Q: What does DFT-r2SCAN give for tetragonal intermetallic Pt9AgGa2 in P4/mmm?
A: The imaginary part of the dielectric constant due to interband transitions at 3 eV is 13 and the imaginary part of the dielectric constant due to interband transitions at 5 eV is 5.7.

Q: What does DFT-r2SCAN give for monoclinic intermetallic Sr3Zn3Ga8 in C2/m?
A: The imaginary part of the dielectric constant due to interband transitions at 3 eV is 14 and the imaginary part of the dielectric constant due to interband transitions at 5 eV is 4.7.

Task: estimate the r2SCAN+rVV10 result for tetragonal intermetallic Ba2PdAg3Bi4 in P-4m2.
Answer: imaginary part of the dielectric constant due to interband transitions at 3 eV 10 and imaginary part of the dielectric constant due to interband transitions at 5 eV 7.4

Q: What does DFT-r2SCAN give for trigonal ordered Sr0.5Ca0.5PdGa in P-3m1?
A: The imaginary part of the dielectric constant due to interband transitions at 3 eV is 5.1 and the imaginary part of the dielectric constant due to interband transitions at 5 eV is 3.3.

Task: estimate the DFT-r2SCAN result for monoclinic intermetallic Ca3Zn4Sn2 in C2/m.
Answer: imaginary part of the dielectric constant due to interband transitions at 0.5 eV 16, imaginary part of the dielectric constant due to interband transitions at 0.75 eV 24, imaginary part of the dielectric constant due to interband transitions at 1 eV 23, imaginary part of the dielectric constant due to interband transitions at 1.25 eV 29, imaginary part of the dielectric constant due to interband transitions at 1.5 eV 27 and imaginary part of the dielectric constant due to interband transitions at 2 eV 24

Q: What does DFT-r2SCAN give for tetragonal intermetallic Y2Au4Zn3In in P-4m2?
A: The imaginary part of the dielectric constant due to interband transitions at 0.5 eV is 106, the imaginary part of the dielectric constant due to interband transitions at 0.75 eV is 54, the imaginary part of the dielectric constant due to interband transitions at 1 eV is 26, the imaginary part of the dielectric constant due to interband transitions at 1.25 eV is 22, the imaginary part of the dielectric constant due to interband transitions at 1.5 eV is 17 and the imaginary part of the dielectric constant due to interband transitions at 2 eV is 6.9.

Q: What does DFT-r2SCAN give for tetragonal calcium iridium silicide CaIr2Si2 in I4/mmm?
A: The imaginary part of the dielectric constant due to interband transitions at 0.5 eV is 9.3, the imaginary part of the dielectric constant due to interband transitions at 0.75 eV is 12, the imaginary part of the dielectric constant due to interband transitions at 1 eV is 19, the imaginary part of the dielectric constant due to interband transitions at 1.25 eV is 22, the imaginary part of the dielectric constant due to interband transitions at 1.5 eV is 15 and the imaginary part of the dielectric constant due to interband transitions at 2 eV is 14.

Task: estimate the DFT-r2SCAN result for orthorhombic intermetallic Y6RhZn5 in Cmmm.
Answer: imaginary part of the dielectric constant due to interband transitions at 3 eV 12 and imaginary part of the dielectric constant due to interband transitions at 5 eV 6.2

Q: What does DFT-r2SCAN give for tetragonal ordered CaZn2In1.5Ga0.5 in P-4m2?
A: The imaginary part of the dielectric constant due to interband transitions at 0.5 eV is 25, the imaginary part of the dielectric constant due to interband transitions at 0.75 eV is 22, the imaginary part of the dielectric constant due to interband transitions at 1 eV is 15, the imaginary part of the dielectric constant due to interband transitions at 1.25 eV is 14, the imaginary part of the dielectric constant due to interband transitions at 1.5 eV is 19 and the imaginary part of the dielectric constant due to interband transitions at 2 eV is 24.

Task: estimate the DFT-r2SCAN result for tetragonal intermetallic SrTi2Pt2 in I4/mmm.
Answer: imaginary part of the dielectric constant due to interband transitions at 3 eV 7.1 and imaginary part of the dielectric constant due to interband transitions at 5 eV 13

Task: estimate the DFT-r2SCAN result for tetragonal intermetallic VMn5Al4 in P4/mmm.
Answer: imaginary part of the dielectric constant due to interband transitions at 3 eV 16 and imaginary part of the dielectric constant due to interband transitions at 5 eV 7.1

Task: estimate the DFT-r2SCAN result for tetragonal intermetallic IrCuAu in P4/nmm.
Answer: imaginary part of the dielectric constant due to interband transitions at 3 eV 13 and imaginary part of the dielectric constant due to interband transitions at 5 eV 5.8

Q: What does DFT-r2SCAN give for tetragonal scandium hafnium iridium boride Sc2HfIr5B2 in P4/mbm?
A: The imaginary part of the dielectric constant due to interband transitions at 0.5 eV is 23, the imaginary part of the dielectric constant due to interband transitions at 0.75 eV is 19, the imaginary part of the dielectric constant due to interband transitions at 1 eV is 14, the imaginary part of the dielectric constant due to interband transitions at 1.25 eV is 19, the imaginary part of the dielectric constant due to interband transitions at 1.5 eV is 22 and the imaginary part of the dielectric constant due to interband transitions at 2 eV is 19.

Q: What does DFT-r2SCAN give for monoclinic intermetallic TiPd3Zn in C2/c?
A: The imaginary part of the dielectric constant due to interband transitions at 0.5 eV is 70, the imaginary part of the dielectric constant due to interband transitions at 0.75 eV is 55, the imaginary part of the dielectric constant due to interband transitions at 1 eV is 37, the imaginary part of the dielectric constant due to interband transitions at 1.25 eV is 32, the imaginary part of the dielectric constant due to interband transitions at 1.5 eV is 31 and the imaginary part of the dielectric constant due to interband transitions at 2 eV is 20.

Q: What does DFT-r2SCAN give for cubic intermetallic PdAgAl2 in Fm-3m?
A: The imaginary part of the dielectric constant due to interband transitions at 0.5 eV is 2.9, the imaginary part of the dielectric constant due to interband transitions at 0.75 eV is 0.98, the imaginary part of the dielectric constant due to interband transitions at 1 eV is 0.58, the imaginary part of the dielectric constant due to interband transitions at 1.25 eV is 0.61, the imaginary part of the dielectric constant due to interband transitions at 1.5 eV is 4.2 and the imaginary part of the dielectric constant due to interband transitions at 2 eV is 20.

Task: estimate the DFT-r2SCAN result for TiMo in Imma.
Answer: imaginary part of the dielectric constant due to interband transitions at 3 eV 21 and imaginary part of the dielectric constant due to interband transitions at 5 eV 12

Task: estimate the r2SCAN+rVV10 result for Sr6Pd2Cu in C2/m.
Answer: imaginary part of the dielectric constant due to interband transitions at 3 eV 4.7 and imaginary part of the dielectric constant due to interband transitions at 5 eV 2.3

Task: estimate the DFT-r2SCAN result for rhombohedral intermetallic BaAu3 in R-3m.
Answer: imaginary part of the dielectric constant due to interband transitions at 3 eV 7.3 and imaginary part of the dielectric constant due to interband transitions at 5 eV 5.8

Task: estimate the DFT-r2SCAN result for Ag2AuZn2 in C2/m.
Answer: imaginary part of the dielectric constant due to interband transitions at 3 eV 8.4 and imaginary part of the dielectric constant due to interband transitions at 5 eV 3.7

Task: estimate the DFT-r2SCAN result for monoclinic intermetallic Ca3Mg2Zn2 in C2/m.
Answer: imaginary part of the dielectric constant due to interband transitions at 3 eV 3.5 and imaginary part of the dielectric constant due to interband transitions at 5 eV 2.8

Q: What does r2SCAN+rVV10 give for orthorhombic intermetallic Sr2Au2Bi in Immm?
A: The imaginary part of the dielectric constant due to interband transitions at 3 eV is 9.1 and the imaginary part of the dielectric constant due to interband transitions at 5 eV is 5.2.

Q: What does DFT-r2SCAN give for orthorhombic intermetallic NiRh4Ga3 in Pmmm?
A: The imaginary part of the dielectric constant due to interband transitions at 3 eV is 15 and the imaginary part of the dielectric constant due to interband transitions at 5 eV is 5.5.

Task: estimate the DFT-r2SCAN result for hexagonal GeHf3N2 in P63/mmc.
Answer: imaginary part of the dielectric constant due to interband transitions at 3 eV 8.7 and imaginary part of the dielectric constant due to interband transitions at 5 eV 4.4

Task: estimate the DFT-r2SCAN result for hexagonal intermetallic La3NiIr2Zn3 in P-62m.
Answer: imaginary part of the dielectric constant due to interband transitions at 3 eV 14 and imaginary part of the dielectric constant due to interband transitions at 5 eV 7.7

Task: estimate the r2SCAN+rVV10 result for cubic tellurium in Pm-3m.
Answer: imaginary part of the dielectric constant due to interband transitions at 0.5 eV 67, imaginary part of the dielectric constant due to interband transitions at 0.75 eV 17, imaginary part of the dielectric constant due to interband transitions at 1 eV 5.9, imaginary part of the dielectric constant due to interband transitions at 1.25 eV 2.9, imaginary part of the dielectric constant due to interband transitions at 1.5 eV 1.6 and imaginary part of the dielectric constant due to interband transitions at 2 eV 0.68

Q: What does DFT-r2SCAN give for Y4Pt3Zn in Pmm2?
A: The imaginary part of the dielectric constant due to interband transitions at 3 eV is 11 and the imaginary part of the dielectric constant due to interband transitions at 5 eV is 7.2.

Task: estimate the DFT-r2SCAN result for orthorhombic ordered Mg1.5Zn4.5Al in Immm.
Answer: imaginary part of the dielectric constant due to interband transitions at 3 eV 12 and imaginary part of the dielectric constant due to interband transitions at 5 eV 1.9

Task: estimate the DFT-r2SCAN result for tetragonal intermetallic RhAgZn2 in P4/mmm.
Answer: imaginary part of the dielectric constant due to interband transitions at 0.5 eV 39, imaginary part of the dielectric constant due to interband transitions at 0.75 eV 45, imaginary part of the dielectric constant due to interband transitions at 1 eV 29, imaginary part of the dielectric constant due to interband transitions at 1.25 eV 20, imaginary part of the dielectric constant due to interband transitions at 1.5 eV 15 and imaginary part of the dielectric constant due to interband transitions at 2 eV 13

Task: estimate the DFT-r2SCAN result for cubic perovskite barium ruthenium trioxide in Pm-3m.
Answer: imaginary part of the dielectric constant due to interband transitions at 3 eV 6.6 and imaginary part of the dielectric constant due to interband transitions at 5 eV 4.5

Q: What does DFT-r2SCAN give for GdMo2Al4 in I4/mmm?
A: The imaginary part of the dielectric constant due to interband transitions at 0.5 eV is 52, the imaginary part of the dielectric constant due to interband transitions at 0.75 eV is 49, the imaginary part of the dielectric constant due to interband transitions at 1 eV is 30, the imaginary part of the dielectric constant due to interband transitions at 1.25 eV is 24, the imaginary part of the dielectric constant due to interband transitions at 1.5 eV is 23 and the imaginary part of the dielectric constant due to interband transitions at 2 eV is 17.

Task: estimate the DFT-r2SCAN result for BaZn2Al6 in P4/mmm.
Answer: imaginary part of the dielectric constant due to interband transitions at 3 eV 10 and imaginary part of the dielectric constant due to interband transitions at 5 eV 2.7

Q: What does DFT-r2SCAN give for Sc3Ni2Ge4 in C2/m?
A: The imaginary part of the dielectric constant due to interband transitions at 0.5 eV is 46, the imaginary part of the dielectric constant due to interband transitions at 0.75 eV is 32, the imaginary part of the dielectric constant due to interband transitions at 1 eV is 25, the imaginary part of the dielectric constant due to interband transitions at 1.25 eV is 24, the imaginary part of the dielectric constant due to interband transitions at 1.5 eV is 22 and the imaginary part of the dielectric constant due to interband transitions at 2 eV is 18.